## Ni<sub>2</sub>HfZrS<sub>6</sub> (nickel hafnium zirconium sulfide) in P312
r2SCAN+rVV10 results
net magnetization: 0.00 μ_B/atom

## KCrVOS<sub>2</sub> in Imma
r2SCAN meta-GGA results
net magnetization: 0.00 μ_B/atom

## Nb5Fe3 in Im-3m
r2SCAN meta-GGA results
net magnetization: 0.47 μ_B/atom

## ZrMnAu2 in P4/mmm
r2SCAN meta-GGA results
net magnetization: 0.89 μ_B/atom

## SiTe<sub>3</sub> in Cc
r2SCAN+rVV10 results
net magnetization: 0.00 μ_B/atom

## MoCuSi2 in Immm
r2SCAN meta-GGA results
net magnetization: 0.00 μ_B/atom

## NiZn2Al in P2/m
r2SCAN meta-GGA results
net magnetization: 0.00 μ_B/atom

## Li2CdGe in F-43m
HSEsol results
net magnetization: 0.00 μ_B/atom

## FeNbTe (iron niobium telluride) in F-43m
r2SCAN+rVV10 results
net magnetization: 0.30 μ_B/atom

## Ba<sub>2</sub>AgTaO<sub>5</sub> (barium silver tantalum oxide) in Cmcm
r2SCAN meta-GGA results
net magnetization: 0.00 μ_B/atom

## Fe<sub>2</sub>Al<sub>2</sub>Si<sub>3</sub> (iron aluminum silicide) in P4<sub>2</sub>
r2SCAN meta-GGA results
net magnetization: 0.00 μ_B/atom

## Hf<sub>9</sub>Zr<sub>5</sub>Ge<sub>2</sub>O<sub>32</sub> in P-42m
r2SCAN meta-GGA results
net magnetization: 0.00 μ_B/atom

## KAuTe in P63/mmc
optB86b-vdW results
net magnetization: 0.00 μ_B/atom

## Ca2OSe in P4/nmm
r2SCAN meta-GGA results
net magnetization: 0.00 μ_B/atom

## Ag<sub>2</sub>ZnRuO<sub>4</sub> (silver zinc ruthenium oxide) in C2/m
r2SCAN meta-GGA results
remark: the magnetic order is undecided
net magnetization: 0.00 μ_B/atom

## Fe<sub>3</sub>Sb<sub>2</sub> (iron antimonide) in P2<sub>1</sub>/m
r2SCAN+rVV10 results
net magnetization: 1.55 μ_B/atom